- amorphous multicomponent oxide with In, Ga and Zn cations in a mole ratio of 1:4:1, O atom (neighbours Ga at 1.84 Å (which has 4 O), Ga at 1.89 Å (4 O), Ga at 1.94 Å (4 O); 2.73 Å from the defect) at an O vacancy (charge +1; the missing O was bonded to 2 Ga and 1 Zn; nearest metals Ga at 1.7 Å, Zn at 1.7 Å, Ga at 2.9 Å, Ga at 3.1 Å and Ga at 3.3 Å): LAK on r²SCAN geometries (remark: not checked against measurements; a learned potential made the glass; this form is never the stable one in HSE06) isotropic ¹⁷O hyperfine coupling -66.6 MHz, principal ¹⁷O hyperfine value (smallest in size) -58.4 MHz, principal ¹⁷O hyperfine value (middle in size) -58.5 MHz, principal ¹⁷O hyperfine value (largest in size) -82.9 MHz
- In-Zn-O in the amorphous phase (In:Zn at. ratio 1:5), O atom (neighbours Zn at 1.95 Å (which has 4 O), Zn at 1.96 Å (5 O), Zn at 1.99 Å (4 O), In at 2.15 Å (4 O); 3.33 Å from the defect) at an O vacancy holding one H (charge 0; as H on metal; the missing O was bonded to 2 In and 1 Zn; nearest metals Zn at 2.0 Å, In at 2.1 Å, In at 2.6 Å, Zn at 2.8 Å and Zn at 3.0 Å): HSE06 on r²SCAN geometries (remark: not checked against measurements; a learned potential made the glass; it may ionize in a larger cell; this form is never the stable one in HSE06) isotropic ¹⁷O hyperfine coupling -28.0 MHz, principal ¹⁷O hyperfine value (smallest in size) -20.6 MHz, principal ¹⁷O hyperfine value (middle in size) -20.8 MHz, principal ¹⁷O hyperfine value (largest in size) -42.5 MHz
- amorphous multicomponent oxide with In, Ga and Zn cations in a mole ratio of 2:3:1, O atom (neighbours Ga at 1.87 Å (which has 4 O), Ga at 1.90 Å (5 O), In at 2.16 Å (3 O); 2.65 Å from the defect) at an O vacancy with one H 2.3 Å away (charge 0; as H on metal; the missing O was bonded to 2 In and 1 Ga; the metals nearest to the vacant site are Ga at 1.7 Å, In at 1.8 Å, In at 2.5 Å, Ga at 2.9 Å and Zn at 3.1 Å): r2SCAN (remark: not checked against measurements; a learned potential made the glass; this form is never the stable one in HSE06) isotropic ¹⁷O hyperfine coupling -63.2 MHz, principal ¹⁷O hyperfine value (smallest in size) -56.5 MHz, principal ¹⁷O hyperfine value (middle in size) -56.6 MHz, principal ¹⁷O hyperfine value (largest in size) -76.4 MHz
- In-Ga-O in the amorphous phase (In:Ga at. ratio 3:1), O atom (neighbours In at 2.15 Å (which has 5 O), In at 2.20 Å (4 O), In at 2.22 Å (6 O), In at 2.40 Å (6 O); 3.27 Å from the defect) at an O vacancy holding one H (charge 0; as H on metal; the missing O was bonded to 2 In and 1 Ga; nearest metals In at 2.0 Å, Ga at 2.2 Å, Ga at 2.9 Å, In at 3.3 Å and In at 3.6 Å): HSE06 on r²SCAN geometries (remark: not checked against measurements; a learned potential made the glass; it may ionize in a larger cell; this form is never the stable one in HSE06) isotropic ¹⁷O hyperfine coupling -112 MHz, principal ¹⁷O hyperfine value (smallest in size) -102 MHz, principal ¹⁷O hyperfine value (middle in size) -103 MHz, principal ¹⁷O hyperfine value (largest in size) -131 MHz
- amorphous multicomponent oxide with In, Ga and Zn cations in a mole ratio of 4:1:1, O atom (neighbours In at 2.08 Å (which has 4 O), In at 2.11 Å (6 O), Zn at 2.11 Å (4 O), In at 2.25 Å (6 O); 2.93 Å from the defect) at an O vacancy with one H 4.0 Å away (charge 0; as H on metal; the missing O was bonded to 3 In and 1 Ga; the metals nearest to the vacant site are In at 1.8 Å, In at 1.9 Å, In at 2.5 Å, In at 3.3 Å and In at 3.4 Å): HSE06 on r²SCAN geometries (remark: not checked against measurements; a learned potential made the glass; it may ionize in a larger cell; this form is never the stable one in HSE06) isotropic ¹⁷O hyperfine coupling -68.0 MHz, principal ¹⁷O hyperfine value (smallest in size) -52.0 MHz, principal ¹⁷O hyperfine value (middle in size) -52.0 MHz, principal ¹⁷O hyperfine value (largest in size) -100 MHz
- In-Zn-O in the amorphous phase (In:Zn at. ratio 5:1), O atom (neighbours Zn at 1.86 Å (which has 3 O), In at 2.07 Å (5 O), In at 2.13 Å (5 O); 2.74 Å from the defect) at interstitial H (charge 0; as H on metal; nearest metals Zn at 1.8 Å, In at 2.2 Å, In at 2.8 Å, In at 3.0 Å and Zn at 3.1 Å): LAK on r²SCAN geometries (remark: a learned potential made the glass; the structure isn't a minimum in HSE06; this form is never the stable one in HSE06) isotropic ¹⁷O hyperfine coupling -10.4 MHz, principal ¹⁷O hyperfine value (smallest in size) -1.3 MHz, principal ¹⁷O hyperfine value (middle in size) -1.9 MHz, principal ¹⁷O hyperfine value (largest in size) -27.9 MHz
- amorphous InGaZnO4 of low density (5.24 g/cm³), O atom (neighbours Ga at 1.83 Å (which has 3 O), Ga at 1.84 Å (4 O), Zn at 2.03 Å (4 O); 3.08 Å from the defect) at an O vacancy holding one H (charge 0; as H on metal; the missing O was bonded to 1 In, 1 Ga and 1 Zn; nearest metals In at 1.5 Å, Ga at 1.8 Å, Zn at 2.2 Å, Zn at 3.4 Å and Zn at 3.5 Å): LAK on r²SCAN geometries (remark: not checked against measurements; a learned potential made the glass; this form is never the stable one in HSE06) isotropic ¹⁷O hyperfine coupling -82.0 MHz, principal ¹⁷O hyperfine value (smallest in size) -71.0 MHz, principal ¹⁷O hyperfine value (middle in size) -71.0 MHz, principal ¹⁷O hyperfine value (largest in size) -103 MHz
- amorphous Ga2O3 (a-Ga2O3), O atom (neighbours Ga at 1.85 Å (which has 4 O), Ga at 1.88 Å (4 O), Ga at 1.88 Å (2 O); 2.6 Å from the defect) at an O vacancy holding one H (charge 0; as H on metal; the missing O was bonded to 3 Ga; nearest metals Ga at 1.9 Å, Ga at 2.2 Å, Ga at 2.3 Å, Ga at 3.0 Å and Ga at 3.5 Å): r2SCAN (remark: not checked against measurements; a learned potential made the glass; this form is never the stable one in HSE06) isotropic ¹⁷O hyperfine coupling -81.0 MHz, principal ¹⁷O hyperfine value (smallest in size) -71.0 MHz, principal ¹⁷O hyperfine value (middle in size) -72.0 MHz, principal ¹⁷O hyperfine value (largest in size) -101 MHz
- amorphous multicomponent oxide with In, Ga and Zn cations in a mole ratio of 4:2:3, O atom (neighbours Zn at 2.05 Å (which has 4 O), Zn at 2.10 Å (4 O), In at 2.13 Å (3 O), In at 2.16 Å (5 O); 3.5 Å from the defect) at an O vacancy holding one H (charge 0; as H on metal; the missing O was bonded to 3 In and 1 Zn; nearest metals In at 1.9 Å, In at 2.4 Å, Zn at 2.5 Å, In at 2.6 Å and Zn at 3.6 Å): r2SCAN (remark: not checked against measurements; a learned potential made the glass; it may ionize in a larger cell; this form is never the stable one in HSE06) isotropic ¹⁷O hyperfine coupling -56.3 MHz, principal ¹⁷O hyperfine value (smallest in size) -45.2 MHz, principal ¹⁷O hyperfine value (middle in size) -45.7 MHz, principal ¹⁷O hyperfine value (largest in size) -78.0 MHz
- amorphous multicomponent oxide with In, Ga and Zn cations in a mole ratio of 5:1:6, O atom (neighbours Zn at 2.15 Å (which has 4 O), In at 2.15 Å (6 O), In at 2.17 Å (5 O), In at 2.31 Å (3 O), Zn at 2.39 Å (5 O); 4.4 Å from the defect) at an O vacancy holding one H (charge 0; as H on metal; the missing O was bonded to 1 In, 1 Ga and 1 Zn; nearest metals Ga at 2.0 Å, In at 2.1 Å, Zn at 2.5 Å, Zn at 3.3 Å and Zn at 3.7 Å): LAK on r²SCAN geometries (remark: not checked against measurements; a learned potential made the glass; it may ionize in a larger cell; this form is never the stable one in HSE06) isotropic ¹⁷O hyperfine coupling -48.6 MHz, principal ¹⁷O hyperfine value (smallest in size) -37.5 MHz, principal ¹⁷O hyperfine value (middle in size) -37.7 MHz, principal ¹⁷O hyperfine value (largest in size) -70.5 MHz